DFT results

With HSE06+D3, we obtain for C10H6Te2 (P-1) (-3.6% biaxial strain in the (001) plane, other dimensions held) an average distance from each atom to its closest neighbor of 1.259 Å, a minimum first-shell distance around H of 1.080 Å and a longest H–X distance (X = first-shell neighbor) of 1.083 Å.